Simulation summary

Calculations on an In atom (bonded to 6 O; 2.73 Å from the defect) at interstitial H (charge +1; as a hydroxyl; nearest metals In at 2.5 Å, In at 2.6 Å, In at 2.7 Å, In at 2.7 Å and In at 2.7 Å) in amorphous In2O3 with r2SCAN meta-GGA (remark: not checked against measurements; a learned potential made the glass; without the cell's charged background, about 0.2 eV higher per unit of positive charge; with the core hole its sign may differ) yield an In 1s binding energy shift in the initial-state approximation, relative to the In mean in the pristine film of -0.01 eV and an initial-state contribution to the In 1s binding energy shift, referenced to the same atom with no defect present of 0.19 eV.
Calculations on an isolated Mo adatom on Ru(0001) with 25% Ag in the top layer with DFT (PBEsol) (remark: the same calculation in r2SCAN+rVV10 missed its lab check on metal adatoms; the added element's arrangement is assumed) yield an Ead, free-atom reference (negative for exothermic adsorption) of -6.428 eV.
Calculations on the gas-phase dissociative electron attachment e⁻ + SiH2(NHtBu) → SiH2 + NHtBu⁻ with CCSD(T)//ωB97X-D3(BJ) (remark: not checked against measurements) yield a thermochemical onset at 0 K of 2.39 eV.
With r2SCAN+rVV10, we obtain for an inhibitor layer of (dimethylamino)trimethylsilane (bound by SiMe3(NMe2) + H* → SiC3H9* + C2H7N) on amorphous Si2N2O (1.7 NH2/nm², 3.4 OH/nm², 3.4 NH/nm²) (1.18 nm² cell, 0.8 molecules per nm²) (remark: one patch of a glass that a learned potential made; the slab has a lower form) a fractional surface coverage by the molecules' van der Waals spheres of 0.28, a maximum pinhole diameter of 8.2 Å and a mean height of the topmost atoms of the molecules above the surface of 3.3 Å.
With PBEsol ΔSCF on r2SCAN+rVV10 geometries, we obtain for a Hf atom (bonded to 4 N, and to O of the surface) of intact adsorbed Hf(NMe2)4 on clean MgO(100) surface (coverage 0.71 per nm²) (remark: not checked against measurements; less sure for a transition metal in a compound) a change in hafnium 4f7/2 binding energy from Hf bound to 4 N in tetrakis(dimethylamino)hafnium gas of -0.17 eV.
With r2SCAN+rVV10//rev-vdW-DF2, we obtain for the reaction Mo(N(CH3)2)4(g) + 3 CH3CH2OH(g) → Mo(s) + HN(CH3)2(g) + 3 CH3CHO(g) + 3/2 C2H2(g) + 3 HCN(g) + 17/2 H2(g) (remark: this method missed its lab check, putting depositions too far uphill) an electronic reaction energy ΔEr of 13.08 eV, a ΔG_rxn (200 °C, each gas at 1 bar) of 2.16 eV, a ΔG_rxn (300 °C, each gas at 1 bar) of 0.36 eV and a ΔG_rxn (400 °C, each gas at 1 bar) of -1.46 eV.
With HSE06 on r2SCAN geometries, we obtain for an O atom (bonded to 2 In, 1 Ga and 1 Zn; to 2 In and 1 Ga without the defect; 3.03 Å from the defect) at an O vacancy (charge +2; the missing O was bonded to 2 In, 1 Ga and 1 Zn; nearest metals In at 2.2 Å, Ga at 2.3 Å, In at 2.3 Å, Zn at 2.9 Å and Zn at 3.4 Å) in amorphous In-Ga-Zn oxide (In:Ga:Zn = 2:1:3) (remark: such values missed their lab check; a learned potential made the glass; includes a lasting rearrangement of the glass; the sign means little, as η is near 1) a ¹⁷O C_Q of -4.52 MHz.
With B3LYP-D4/C-PCM, we obtain for the first transition state in the aqueous cleavage of the Si-Si bond of Si(OH)3-SiH2OH (a cluster model of silicon) by water (3 further explicit waters, in pure water, associative path; at this point: Si-O forms and 2 H transfers) a Si–Si(leaving group) distance of 2.354 Å, an abs(ν_imag) of 635 1/cm, a silicon–oxygen separation along the forming bond of 1.826 Å and an angle between the forming bond and the leaving-group bond of 90 °.
Calculations on an O atom (neighbours Zn at 1.94 Å (which has 4 O), Zn at 1.97 Å (4 O), In at 2.29 Å (5 O), In at 2.47 Å (6 O); 1.57 Å from the defect) at an O vacancy holding one H (charge -1; as H on metal; the missing O was bonded to 2 In and 2 Zn; nearest metals Zn at 1.8 Å, In at 2.0 Å, In at 2.3 Å, Zn at 2.4 Å and Zn at 3.3 Å) in amorphous indium-zinc oxide (1:3 In:Zn) with HSE06 ΔSCF on r2SCAN geometries (remark: not checked against measurements; a learned potential made the glass; it may ionize in a larger cell; metals trap two of the electrons, and in HSE06 such forms are almost never as stable as charge +1; without the cell's charged background, about 0.2 eV higher per unit of positive charge) yield an O 1s core-level binding energy shift relative to the O average in the defect-free film of -0.76 eV.
Calculations on the reaction Si-CH3 + H2O → Si-OH + CH4 of one molecule with one Si-CH3 bond in amorphous organosilicate dielectric (SiCOH) averaging 0.67 methyl groups per silicon atom (simulated as Si27C18O45H54) (at one 1.83 Å bond picked as typical, with the attacked Si bonded to 3 O and 1 C, and the leaving C to 3 H and 1 Si at angles of 108°, 111° and 113° to the bond) with PBE0-D3(BJ) on r2SCAN+rVV10 geometries (remark: barely checked against measurements; the glass is a bond-switching model; probably about 0.2 eV too low, to judge by coupled cluster on molecules) yield a transition-state energy relative to the gas-phase molecule and pristine glass of 1.95 eV and a ΔE‡ relative to the molecule's lowest minimum beside the bond of 2.34 eV.
Calculations on the second intermediate in the aqueous cleavage of the Si-O bond of Si(OCH2CH3)3-OCH2CH3 by water (3 further explicit waters, in pure water, associative path; at this point: adduct) with B3LYP-D4/C-PCM yield a d(Si–O) for the bond to the leaving group of 1.776 Å.
With r2SCAN meta-GGA, we obtain for an arsenic dopant on an oxygen site (As_O) in rhombohedral indium gallium zinc oxide (ZnInGaO4) [R3m, No. 160] (on the 3a site with 1 Ga + 3 Zn neighbours at a mean 1.98 Å) (remark: this charge state isn't settled) a nearest-neighbor As-O distance (charge state +5) of 1.82 Å, a magnitude of the As displacement from its lattice site for defect charge +5 of 1.70 Å, a nearest-neighbor As-Zn distance (charge state 0) of 2.30 Å, a magnitude of the As displacement from its lattice site for defect charge 0 of 0.25 Å, a nearest-neighbor As-Zn distance (charge state -1) of 2.26 Å and a magnitude of the As displacement from its lattice site for defect charge -1 of 0.26 Å.